Task: estimate the GGA-PBEsol result for Mg2HgZnS4 [I-42m].
Answer: lowest q = 0 optical phonon frequency ν$_{opt}$ (minus sign if imaginary) 50.60 cm-1

Task: estimate the r²SCAN result for orthorhombic sodium antimonate (NaSbO$_3$) [Cmcm] (ε_[010] = +2%, uniaxial).
Answer: CBM effective mass 0.44 m₀